PW6B95-D3(BJ)//ωB97X-D3(BJ) run on protonolysis reaction InF₃(g) + CH₃CH₂OH(g) → In(CH₃CH₂O)F₂(g) + HF(g) finished: enthalpy of reaction at 298 K = 16.1 kJ/mol
PW6B95-D3(BJ)//ωB97X-D3(BJ) run on gas-phase formation of Ta(CH₃)₂Cl₃ and Si(CH₃)₄ from Ta(CH₃)₃Cl₂ and SiCl(CH₃)₃ via ligand exchange (remark: not checked against measurements) finished: enthalpy of reaction at 298 K = -43.0 kJ/mol
CCSD(T)//ωB97X-D3(BJ) run on protonolysis reaction SiH₃N(CH₃)₂(g) + H₂O₂(g) → SiH₃OOH(g) + HN(CH₃)₂(g) finished: enthalpy of reaction at 298 K = -32.0 kJ/mol
CCSD(T)//ωB97X-D3(BJ) run on protonolysis reaction Al(NH₂)₂Cl(g) + NH₃(g) → Al(NH₂)₃(g) + HCl(g) finished: enthalpy of reaction at 298 K = 78.9 kJ/mol
CCSD(T)//ωB97X-D3(BJ) run on insertion RuCl₄(g) + SiCl₂(g) → Ru(SiCl₃)Cl₃(g) (remark: the same calculation in ωB97M-V missed its lab check on transition metals' reaction enthalpies; a ground state's spin is unsure) finished: enthalpy of reaction at 298 K = -294.8 kJ/mol
PW6B95-D3(BJ)//ωB97X-D3(BJ) run on gas-phase formation of HfF₃I and SiH₂FI from HfF₄ and SiH₂I₂ via ligand exchange (remark: not checked against measurements) finished: enthalpy of reaction at 298 K = -15.4 kJ/mol
PBE0-D3(BJ)//ωB97X-D3(BJ) run on gas-phase exchange reaction between SiH₂(CH₃)N(CH₃)₂ and SiH₄ to form SiH₃N(CH₃)₂ + SiH₃CH₃ (remark: not checked against measurements) finished: enthalpy of reaction at 298 K = 6.0 kJ/mol
PBE0-D3(BJ)//ωB97X-D3(BJ) run on gas-phase abstraction W((CH3)3CN)2(N(CH3)2)2 + H → W(CH3C(CH2)(CH3)N)((CH3)3CN)(N(CH3)2)2 + H2 (remark: the same calculation in ωB97M-V missed its lab check on transition metals' reaction enthalpies) finished: enthalpy of reaction at 298 K = -0.3 kJ/mol
r2SCAN-D4//ωB97X-D3(BJ) run on Sb(N(CH₃)₂)3 + SiH₄ → Sb(N(CH₃)₂)2(SiH₃) + HN(CH₃)₂ (silylation, gas phase) (remark: not checked against measurements) finished: enthalpy of reaction at 298 K = 3.8 kJ/mol
ωB97M-V//ωB97X-D3(BJ) run on protonolysis reaction Sn(CH₃O)(CH₃)₃(g) + CH₃OH(g) → Sn(CH₃O)₂(CH₃)₂(g) + CH₄(g) finished: enthalpy of reaction at 298 K = -55.3 kJ/mol, ΔG_rxn (100 °C, 1 bar) = -45.3 kJ/mol, ΔG_rxn (200 °C, 1 bar) = -42.0 kJ/mol, ΔG_rxn (300 °C, 1 bar) = -38.5 kJ/mol, ΔG_rxn (400 °C, 1 bar) = -34.9 kJ/mol
PW6B95-D3(BJ)//ωB97X-D3(BJ) run on insertion RuCl₂(CO)₃(g) + SiF₂(g) → Ru(SiClF₂)Cl(CO)₃(g) (remark: the same calculation in ωB97M-V missed its lab check on transition metals' reaction enthalpies) finished: enthalpy of reaction at 298 K = -281.8 kJ/mol
CCSD(T)//ωB97X-D3(BJ) run on gas-phase formation of BH₂Cl and SiH₃Cl from BHCl₂ and SiH₄ via ligand exchange (remark: not checked against measurements) finished: enthalpy of reaction at 298 K = 2.6 kJ/mol